First-principles data

r2SCAN with a full core hole predicts that an O atom (neighbours In at 2.00 Å (which has 5 O), In at 2.06 Å (6 O), In at 2.19 Å (5 O)) in amorphous In-Ga-Zn oxide (In:Ga:Zn = 4:1:1) (defect-free, quenched sample 3, 1 eV broadening, energy scale calibrated to ZnO's measured peak) (remark: such values missed their lab check; a learned potential made the glass) has an onset of the O K-edge absorption (where the cross-section reaches 0.25 Mb) of 531.09 eV, a centroid of the O K-edge absorption (over 528 to 548 eV) of 538.53 eV, a peak energy of the O K-edge absorption (1st of 5 peaks) of 532.6 eV, a peak energy of the O K-edge absorption (2nd of 5 peaks) of 536.2 eV, a peak energy of the O K-edge absorption (3rd of 5 peaks) of 539.3 eV and a peak energy of the O K-edge absorption (4th of 5 peaks) of 542.6 eV. r2SCAN with spin–orbit coupling + Boltzmann transport with a constant mean free path predicts that beta-ZrNiH in Cmcm (r2SCAN structure, axes a < c < b) (remark: not checked against measurements) has a transverse orbital magnetoresistance Δρ/ρ (averaged over three axes, with field times mean free path at 100 T nm) of 1.5 %, a transverse orbital magnetoresistance Δρ/ρ (averaged over three axes, with field times mean free path at 1000 T nm) of 36 %, a longitudinal orbital magnetoresistance Δρ/ρ (averaged over three axes, with field times mean free path at 100 T nm) of 0.75 % and a longitudinal orbital magnetoresistance Δρ/ρ (averaged over three axes, with field times mean free path at 1000 T nm) of 15 %. LAK ΔSCF on r2SCAN geometries predicts that a Ga atom (neighbours O at 1.88, 1.89, 1.91, 1.96 and 2.19 Å; nearest metal Zn at 2.94 Å) in amorphous oxide with a metal composition of In:Ga:Zn = 2:1:1 (defect-free, quenched sample 5) (remark: not checked against measurements; a learned potential made the glass) has a core-level Ga 2p binding-energy shift (relative to its element's mean in the defect-free film) of -0.19 eV. HSE06 on r2SCAN geometries gives an O atom (bonded to 1 In, 2 Ga and 1 Zn; 3.47 Å from the defect) at interstitial H (charge -1; as a hydroxyl; nearest metals Ga at 2.4 Å, Ga at 2.5 Å, Ga at 2.5 Å, Ga at 2.7 Å and In at 3.3 Å) in amorphous In-Ga-Zn oxide (In:Ga:Zn = 1:3:2) (remark: such values missed their lab check; a learned potential made the glass; it may ionize in a larger cell; metals trap two of the electrons, and in HSE06 such forms are almost never as stable as charge +1; the sign means little, as η is near 1) a quadrupole coupling C_Q of ¹⁷O of -3.34 MHz. RPBE ΔSCF on r2SCAN+rVV10 geometries predicts that a Zr atom (in C8H23N4Zr; bonded to H and 4 N, and to 2 W of the surface) of reacted Zr(NMe2)4 (split into C8H23N4Zr (on W) and H (on W)) on bare W(110) (coverage 0.88 per nm²) (remark: not checked against measurements; other products may be lower; less sure for a transition metal in a compound) has a core-level Zr 3d5/2 binding-energy shift (relative to Zr bonded to 4 N in gaseous Zr(NMe2)4, after adding the adsorbate-free surface's work function) of -0.39 eV. LAK on r2SCAN geometries gives an In atom (neighbours O at 2.10, 2.10, 2.10 and 2.26 Å; nearest metal Zn at 2.89 Å; 1.81 Å from the defect) with the most spin in its sphere at an O vacancy (charge +1; the missing O was bonded to 1 In and 3 Zn; nearest metals Zn at 1.7 Å, In at 1.8 Å, Zn at 2.2 Å, Zn at 2.7 Å and In at 3.2 Å) in amorphous In-Zn mixed oxide with a molar In-to-Zn ratio of 1:2 (remark: not checked against measurements; a learned potential made the glass; it may ionize in a larger cell; the isotropic part lacks core polarization; this form is never the stable one in HSE06) an isotropic ¹¹⁵In hyperfine coupling of 1867 MHz, a principal ¹¹⁵In hyperfine value (smallest in size) of 1811 MHz, a principal ¹¹⁵In hyperfine value (middle in size) of 1815 MHz and a principal ¹¹⁵In hyperfine value (largest in size) of 1975 MHz. LDA gives cation–anion codoped Pca2₁ Hf<sub>0.5</sub>Zr<sub>0.5</sub>O<sub>2</sub> (Ta on 3.12% of cation sites, N on 1.56% of anion sites) (stress-free, one quasi-random Zr16Hf15TaO63N cell) (remark: not checked against measurements) a mean optical permittivity of 5.43. r2SCAN+rVV10//rev-vdW-DF2 predicts that CO<sub>2</sub>/β-Mo<sub>2</sub>N(001) (mixed Mo/N termination) (remark: the same calculation in rev-vdW-DF2 missed its lab check on binding energies) has a harmonic free energy of adsorption at 10 Pa (200 °C) of -1.01 eV, a harmonic free energy of adsorption at 10 Pa (300 °C) of -0.76 eV and a harmonic free energy of adsorption at 10 Pa (400 °C) of -0.51 eV. RPBE//r2SCAN+rVV10 gives initially clean InP(110) after adsorption of 10.9 Cl atoms per nm² (1.47 nm² cell) (remark: a rebuilt layer, which a real surface needn't reach; r2SCAN+rVV10 missed its lab check on level shifts) a shift of the vacuum level from the unmodified surface (against the potential deep in the slab) of 0.56 eV. r2SCAN-D4//ωB97X-D3(BJ) gives the gas-phase dissociation InMe2Et → InMe2 + C2H5 (remark: not checked against measurements) a bond dissociation energy at 0 K of 2.16 eV. rev-vdW-DF2 with HSE06 band edges gives K on Zn's site in B4 ZnO (with the pure elements as reservoirs) (remark: not converged with the cell's size; not checked against measurements) a formation energy with Fermi level in mid gap of 2.42 eV and a most stable charge with Fermi level in mid gap of -1 e. r2SCAN+rVV10 predicts that one Ne atom in ZrO<sub>2</sub> (amorphous) (at one cell's bottleneck, centred 1.49 Å from the nearest atom of the undisturbed glass, closest contact Ne to O 2.19 Å) (remark: not checked against measurements; a learned potential made the glass; bonds of the glass change) has a barrier to permeation (highest point of the easiest path through the glass, relative to the free gas) of 3.12 eV, a barrier to diffusion (highest point of the easiest path through the glass, relative to the lowest site) of 2.90 eV and a zero-point correction to the barrier to permeation of 0.04 eV. r2SCAN+rVV10 predicts that m-phase Hf<sub>0.5</sub>Zr<sub>0.5</sub>O<sub>2</sub> (P21/c) with a tin content of 12.5% of all cations (stress-free, one quasi-random Hf14Zr14Sn4O64 cell) (remark: not checked against measurements) has a mean optical permittivity of 4.70. HISS gives oxygen vacancy in amorphous In–Ga–Zn–O (In:Ga:Zn = 1:3:6) (Fermi level at the conduction band minimum, against ½O2) (remark: a learned potential made the glass; not checked against measurements) a standard deviation over samples of the formation energy at the most stable site (charge +2) of 0.28 eV and a standard deviation over samples of the formation energy at the most stable site (charge 0) of 0.20 eV. LDA on r2SCAN+rVV10 geometries predicts that Al_Hf–V_O complex at the 180° (100) domain wall in orthorhombic Pca2_1 Hf<sub>0.5</sub>Zr<sub>0.5</sub>O<sub>2</sub> (with the tetragonal pattern reversed and the polar layers in register, cations ordered in planes that alternate along c, charge +1, defect at (0, 0, 0) and (0.25, -0.25, 0.25) of the non-polar parent's cell, 3-fold O site, one defect per 51 Å² of wall, wall moving with oxygen crossing the cation plane) (remark: not checked against measurements) has a barrier for the same area of wall without the defect of 0.138 eV. transition-state theory on r2SCAN+rVV10 predicts that the etch step (*O)3SiH + HF(g) + H2O(g) → (*O)3SiF + H2(g) + H2O(g) (HF replacing H, with H2O as the proton's relay) on α-cristobalite SiO2(101) with 4.9 Si-H per nm² (1.63 nm² cell) (remark: this method missed its lab check on barriers) has a log10 of the rate constant of crossing the barrier in s⁻¹ (from the adsorbed state, 25 °C) of -7.4, a log10 of the rate constant of crossing the barrier in s⁻¹ (from the adsorbed state, 250 °C) of 0.4 and a log10 of the rate constant of crossing the barrier in s⁻¹ (from the adsorbed state, 600 °C) of 4.5. r2SCAN predicts that a single interstitial Ir atom in a-W<sub>39</sub>Si<sub>23</sub>N<sub>38</sub> (relaxed from the largest voids, mean over sites) (remark: not checked against measurements; a learned potential made the glass; the glass settled further at some sites) has a solution energy (against bulk Ir) of 0.40 eV. ωB97M-V//ωB97X-D3(BJ) gives the gas-phase dissociation CF3CF2CHF2⁺ → n-C3F7 + H⁺ (parent molecule: 1,1,1,2,2,3,3-heptafluoropropane) (remark: not checked against measurements) a dissociation energy at 0 K of 6.06 eV. DD-RSH-CAM predicts that a W interstitial (W<sub>i</sub>) in ordered Hf<sub>0.5</sub>Zr<sub>0.5</sub>O<sub>2</sub> in Cmmm has a distance from the W atom to its nearest neighbour, O (charge 0) of 2.13 Å, a distance from the W atom to its nearest neighbour, O (charge -2) of 2.12 Å and a distance from the W atom to its nearest neighbour, O (charge -4) of 2.13 Å. r2SCAN-D4//ωB97X-D3(BJ) gives the gas-phase dissociative electron attachment e⁻ + Ta(tBu)Cl4 → TaCl4 + tBu⁻ (remark: not checked against measurements) a thermochemical threshold energy at 0 K of 1.96 eV. transition-state theory on ωB97M-V//r2SCAN+rVV10 gives (dimethylamino)trimethylsilane adsorbed on amorphous Si<sub>2</sub>N<sub>2</sub>O substrate exposing 1.7 NH<sub>2</sub>, 3.4 OH and 3.4 NH sites per square nanometer (1.18 nm² cell) (remark: not checked against measurements; one patch of a glass that a learned potential made; the slab has a lower form) a Arrhenius activation energy of molecular desorption (250 °C) of 0.72 eV, a log10 of the rate constant of molecular desorption in s⁻¹ (150 °C) of 9.4, a log10 of the rate constant of molecular desorption in s⁻¹ (250 °C) of 11.1, a log10 of the rate constant of molecular desorption in s⁻¹ (350 °C) of 12.2 and a log10 of the rate constant of molecular desorption in s⁻¹ (450 °C) of 13.0. rev-vdW-DF2 gives the reaction Al(Me-amd)(CH3)* → Al(Me-amd)* + CH3* on Ru(0001) (Me-amd: N,N'-dimethylacetamidinate) (remark: this method puts whole depositions too far uphill) a reaction energy (each species adsorbed separately) of 0.06 eV. PBE0-D3(BJ) on r2SCAN+rVV10 geometries predicts that the reaction Si-CH3 + H2 → Si-H + CH4 of one molecule with one Si-CH3 bond in hydrogenated amorphous silicon-carbon alloy (a-SiC:H) with 42 at.% H (model composition Si<sub>40</sub>C<sub>44</sub>H<sub>60</sub>) (mean over 3 typical bonds) (remark: the same calculation in r2SCAN+rVV10 missed its lab check on reaction energies; the glass is a bond-switching model) has a reaction energy (from the free gas and the empty glass, with the by-product removed to the gas, negative if favourable) of -0.20 eV. rev-vdW-DF2 gives CF3COOH adsorbed on bare TiN(100) (coverage 0.86 per nm², reacted: split into C2O2F3 (on Ti) and H (on N), 1 O-H bond opened) (remark: the same calculation in r2SCAN+rVV10 missed its lab check; other products may be lower) a reactive adsorption energy from the gas (negative if exothermic) of -1.80 eV.